DFT results

Q: What does SG4 give for a neutral Mg-on-Ca antisite defect in tetragonal CaMgAu2 (P4/mmm, #123) (pure-element reservoirs, 32-atom supercell) (remark: doubtful: it includes the strain energy of another functional's geometry)?
A: The formation energy is 0.52 eV.

Task: estimate the SevenNet-0 (machine-learned potential) result for orthorhombic Ta2Pt2SiGe (Pmn21, #31).
Answer: formation energy -0.63 eV/atom

Q: What does SevenNet-l3i5 (machine-learned potential) give for a neutral Al-on-Au antisite in Au4Al (I4/m) (25-atom cell, Au-rich)?
A: The formation energy is 0.58 eV.

Q: What does mBEEF give for a neutral Ar interstitial in KLiPdCl6 (P312) (27-atom cell)?
A: The calculated widest gap near the Fermi level is 1.772 eV and the calculated gap between filled and empty levels is 1.772 eV.

Q: What does HSE06 give for Hg on the Ga site (10-fold site) in orthorhombic La3Ga3Al8 (Immm, #71) (1-in-9 replacement)?
A: The density of states within about 0.4 eV of the Fermi level is 0.266 states/eV per atom.

In the lab, undoped SbSI (paraelectric, Pnma) shows an optical gap of 1.95 eV (300 K, optical absorption edge).
Q: What does vdW-DF3-opt1 give for neutral interstitial Cu in paraelectric antimony sulfoiodide (Pnma, #62) (24-atom supercell)?
A: The calculated widest gap near the Fermi level is 1.333 eV and the calculated gap between filled and empty levels is 0.000 eV.

Q: What does OFR2 give for vanadium on the Mo site in tetragonal Ta3Mo2 (I4/mmm, #139) (1-in-10 replacement)?
A: The density of states within about 0.4 eV of the Fermi level is 0.956 states/eV per atom.

Q: What does r2SCAN+D3(BJ)-ATM give for a neutral Ca-on-Pd antisite defect in trigonal Ca2Pd6Sn (P-3, #147) (pure-element reservoirs, 27-atom supercell)?
A: The formation energy is 0.17 eV.

Q: What does r2SCAN+D3(BJ) give for Ga substituting for Si in CuInSiO4 (Imma) (1 in 6)?
A: The net spin moment of the cell is 1 μB and the largest spin moment on one atom is 0.302 μB.

Task: estimate the HSE06 result for the (110) surface plane of NaCl-type scandium monoselenide (film 9.5 angstroms in thickness) (remark: doubtful: it includes the strain energy of another functional's geometry).
Answer: surface energy 0.81 J/m2

Q: What does rVV10 give for a sheet of MgMn2O8 (P-3m1) (1 layer)?
A: The hole mass (harmonic mean over directions) is 2.042 m_e.

Q: What does PBEsol give for monoclinic Co2Pt4CuAl (Cm, #8)?
A: The lowest optical phonon at the zone centre (negative if imaginary) is 55.71 cm⁻¹.

Task: estimate the PBEsol result for a neutral Sn-on-Al antisite defect (site 2 of 2) in tetragonal Hf12Al3Sn (P4/mmm, #123) (32-atom supercell).
Answer: density of states within about 0.4 eV of the Fermi level 0.858 states/eV per atom

Q: What does r²SCAN give for orthorhombic IrAsTe (Pmn21, #31)?
A: The lattice constant a is 3.939 Å, the lattice constant b is 5.067 Å and the lattice constant c is 6.210 Å.

Q: What does PET-OMAD-S (machine-learned potential) give for Pb substituting for Sn in Pt9ZnSn2 (P4/mmm) (1 in 8)?
A: The substitution energy is 1.28 eV.

Task: estimate the HISS result for hexagonal BaPd2Al3 (P6/mmm, #191).
Answer: density of states within about 0.4 eV of the Fermi level 0.521 states/eV per atom

Q: What does WC give for a (100) slab of PdCu8 (thickness ≈ 12 Å, indexed as {110} in the underlying cubic cell)?
A: The work function is 4.45 eV.

Q: What does r²SCAN give for Hf substituting for Ti (7-fold site) in Ti5Se4 (I4/m) (1 in 15)?
A: The substitution energy is 0.31 eV.

Q: What does PBEsol give for a neutral W-on-Mo antisite defect (site 4 of 4) in monoclinic W5Mo7 (P2/m, #10) (supercell size: 24 atoms, chemical potential limit: Mo-rich)?
A: The formation energy is 0.02 eV.

Q: What does HSE06 give for W substituting for Al in Co2FeAl (Fm-3m) (1 in 8) (remark: doubtful: it includes the strain energy of another functional's geometry)?
A: The substitution energy is 0.69 eV.

Task: estimate the LDA result for monoclinic InGaAl8As4Sb6 (Pm, #6).
Answer: volume 26.3 Å³/atom

Q: What does RS-DDH give for rhombohedral PdPbF6 (R-3, #148)?
A: The calculated widest gap near the Fermi level is 4.208 eV and the calculated gap between filled and empty levels is 4.208 eV.

Task: estimate the r²SCAN result for Na on the Ge site (site 2 of 2) in α-germanium nitride (1-in-12 replacement).
Answer: net spin moment of the cell 3 μB and largest spin moment on one atom 0.616 μB

Task: estimate the AM05 result for the (100) surface plane of tetragonal PtZn3 (I4/mmm, #139) (film 3.8 angstroms in thickness).
Answer: work function 3.23 eV